Simulation summary

TaNbCrC3 (space group Imm2), on the lattice of TaNbWC3
functional: PBEsol
average nearest-neighbor distance: 2.174 Å
mean bond length between the Cr site and its 6 nearest neighbours: 2.182 Å

rock-salt ScN (space group Fm-3m), on the lattice of HfN
functional: PBE
average nearest-neighbor distance: 2.272 Å
mean bond length between the Sc site and its 6 nearest neighbours: 2.272 Å

BaAlGaO3H2 (space group P-62c), on the lattice of BaAlGaO3F2
functional: PBEsol
average nearest-neighbor distance: 1.926 Å
mean bond length between the H site and its 2 nearest neighbours: 2.051 Å

Nb2CN (space group R-3m), +1% (10-10) biaxial strain, out-of-plane dimension fixed
functional: PBEsol
average nearest-neighbor distance: 2.194 Å
shortest C–neighbor distance in the first coordination shell: 2.168 Å
longest C bond length in the first coordination shell: 2.175 Å

Ru2CoCuAl2 (space group P4/mmm), constrained to the Ru2IrCuAl2 lattice
functional: PBE
average nearest-neighbor distance: 2.581 Å
mean bond length between the Co site and its 8 nearest neighbours: 2.555 Å

TaO2, sheet
functional: PBE
average nearest-neighbor distance: 2.086 Å
vertical distance between the top and bottom atoms: 2.241 Å
lattice constant a: 3.048 Å
mean bond length between the O site and its 3 nearest neighbours: 2.086 Å

ScNiO3 (space group R3), on the lattice of GaNiO3
functional: PBEsol
remark: doubtful
average nearest-neighbor distance: 1.904 Å
mean bond length between the Sc site and its 6 nearest neighbours: 2.065 Å

CaScGa8 (space group C2/m), constrained to the BaScGa8 lattice
functional: PBEsol
average nearest-neighbor distance: 2.653 Å
mean bond length between the Ca site and its 20 nearest neighbours: 3.547 Å

RhCuAl2 (space group Fm-3m), [001]–[110] shear strain: +1.12%
functional: PBE
average nearest-neighbor distance: 2.584 Å
shortest Al–neighbor distance in the first coordination shell: 2.583 Å
longest Al bond length in the first coordination shell: 2.614 Å

GeBiSbTe4 (space group R-3m), uniaxially strained by +2% along [1-100], zero transverse strain
functional: rVV10
average nearest-neighbor distance: 3.078 Å
shortest Te–neighbor distance in the first coordination shell: 3.062 Å
longest Te bond length in the first coordination shell: 3.341 Å

Hf2TaSe6 (space group P-3m1), [11-20]–[1-100] shear strain: +6.75%
functional: rev-vdW-DF2
average nearest-neighbor distance: 2.629 Å
shortest Ta–neighbor distance in the first coordination shell: 2.616 Å
longest Ta bond length in the first coordination shell: 2.660 Å

TiNbCSi (space group R3m), constrained to the HfNbCSi lattice
functional: r2SCAN
average nearest-neighbor distance: 2.342 Å
mean bond length between the Ti site and its 3 nearest neighbours: 2.170 Å

In (space group R-3m)
functional: r2SCAN
remark: doubtful
average nearest-neighbor distance: 3.170 Å

c-TiS2, +1.5% (001) biaxial strain, out-of-plane dimension fixed
functional: PBEsol
average nearest-neighbor distance: 2.412 Å
shortest Ti–neighbor distance in the first coordination shell: 2.412 Å
longest Ti bond length in the first coordination shell: 2.420 Å

Hf2ZrS3Se3 (space group P3m1), +1.5% biaxial strain in the (0001) plane, other dimensions held
functional: r2SCAN+D3(BJ)
average nearest-neighbor distance: 2.614 Å
shortest Hf–neighbor distance in the first coordination shell: 2.552 Å
longest Hf bond length in the first coordination shell: 2.677 Å

CaPd5 (space group P6/mmm), constrained to the CaCu5 lattice
functional: PBE
average nearest-neighbor distance: 2.581 Å
mean first-shell distance ⟨R⟩ for the Pd site: 2.525 Å

LiCdIn2 (space group F-43m), constrained to the LiMgIn2 lattice
functional: PBEsol
average nearest-neighbor distance: 3.054 Å
mean bond length between the Cd site and its 8 nearest neighbours: 3.054 Å

LuInAsCl, two-dimensional structure
functional: PBEsol
average nearest-neighbor distance: 2.773 Å
vertical distance between the top and bottom atoms: 4.893 Å
lattice constant a: 3.917 Å
mean bond length between the In site and its 3 nearest neighbours: 2.890 Å

Ga3As2Sb (space group P3m1), constrained to the In3As2Sb lattice
functional: PBEsol
average nearest-neighbor distance: 2.646 Å
mean bond length between the Ga site and its 4 nearest neighbours: 2.702 Å

ordered W0.5Mo0.5O2 (space group P2/c), constrained to the WTiO4 lattice
functional: PBE
average nearest-neighbor distance: 1.981 Å
mean bond length between the Mo site and its 6 nearest neighbours: 2.026 Å

Si5C7 (space group Cm), +1% biaxial strain in the (010) plane, other dimensions held
functional: r2SCAN
average nearest-neighbor distance: 1.713 Å
shortest Si–neighbor distance in the first coordination shell: 1.785 Å
longest Si bond length in the first coordination shell: 2.769 Å

Cu2Ga2SeSTe2, sheet
functional: PBE
average nearest-neighbor distance: 2.435 Å
vertical distance between the top and bottom atoms: 3.623 Å
lattice constant a: 3.894 Å
lattice parameter b: 7.187 Å
mean bond length between the Cu site and its 4 nearest neighbours: 2.371 Å

CrPCl, two-dimensional structure, uniaxial ΔL/L0 = +1% along the in-plane direction orthogonal to a shortest lattice vector
functional: PBEsol
average nearest-neighbor distance: 2.335 Å
vertical distance between the top and bottom atoms: 2.563 Å
shortest P–neighbor distance in the first coordination shell: 2.245 Å
longest P bond length in the first coordination shell: 2.246 Å
in-plane transverse strain: -0.238 %

ordered Sn0.2Si0.8C (space group R3m), +4.5% (0001) biaxial strain, out-of-plane dimension fixed
functional: PBE
average nearest-neighbor distance: 1.935 Å
shortest C–neighbor distance in the first coordination shell: 1.871 Å
longest C bond length in the first coordination shell: 2.115 Å